{"compound": "In2Ni2BiSb", "space_group": "P-4m2", "method": "DFT (LDA)", "remark": "doubtful: it includes the strain energy of another functional's geometry", "energy of mixing ΔE_mix (reference states: InNiSb and InNiBi, both in space group F-43m) [meV/atom]": 0.605}